## ZrPdSi2 (space group R-3m)
r2SCAN results
electron-phonon resistivity at 300 K: 23.1 uOhm cm

## Zr2VC2N (space group P-3m1)
PBEsol results
electron-phonon resistivity at 300 K: 55.1 uOhm cm